Bi2PdPtY2 (space group R3m, #160)
functional: RPBE
volume: 26 Å³ per atom

SnGe2N4 (space group R3m, #160)
functional: GLLB-SC
mean electron effective mass: 0.16 electron masses

Al2GaScS6 (space group R3, #146)
functional: GGA-PBEsol
theoretical band gap: 1.4 eV

W3TaS8 (space group Pmm2, #25)
functional: rev-vdW-DF2
formation energy: -1.0 eV per atom

GeSiS2Se2 (space group C2, #5), C2 ordered phase, 50% dissimilar pairs
functional: r²SCAN
volume: 25 Å³ per atom

Nb4TaP5 (space group R-3m, #166), at a pressure of 12 GPa
functional: MACE-MPA-0 (machine-learned potential)
volume: 14 Å³ per atom

Li3Cd (space group Fm-3m)
functional: revPBE
volume: 19 Å³ per atom

antiperovskite Ca3SnO (space group Pm-3m)
functional: WC
remark: doubtful: it includes the strain energy of another functional's geometry
formation energy: -1.7 eV per atom